Computed values

Q: What does r2SCAN+rVV10 give for BaLaI$_4$ [C2/c]?
A: The states at Fermi level with spin-orbit coupling is 0.015 per eV per atom.

Task: estimate the r²SCAN result for ScPt$_2$Zn$_2$ [P2$_1$/m].
Answer: states at Fermi level with spin-orbit coupling 0.39 per eV per atom and cohesive energy with spin-orbit coupling 4.25 eV/atom

Q: What does r²SCAN give for TaVMoFe [F$\bar{4}$3m]?
A: The states at Fermi level with spin-orbit coupling is 0.56 per eV per atom.

Q: What does r²SCAN give for HfTiNiRh [F$\bar{4}$3m]?
A: The states at Fermi level with spin-orbit coupling is 1.01 per eV per atom and the cohesive energy with spin-orbit coupling is 5.69 eV/atom.

Q: What does r²SCAN give for Ca2IrSi2 [P4/mbm]?
A: The states at Fermi level with spin-orbit coupling is 0.32 per eV per atom and the cohesive energy with spin-orbit coupling is 4.66 eV/atom.

Q: What does r²SCAN give for La2AuZn [Fm-3m]?
A: The states at Fermi level with spin-orbit coupling is 0.72 per eV per atom.

Task: estimate the r²SCAN result for Zr$_4$GaSb [P4/mcc].
Answer: states at Fermi level with spin-orbit coupling 0.51 per eV per atom

Task: estimate the r²SCAN result for Ta$_5$P$_3$ [Pnma].
Answer: states at Fermi level with spin-orbit coupling 0.47 per eV per atom and cohesive energy with spin-orbit coupling 6.81 eV/atom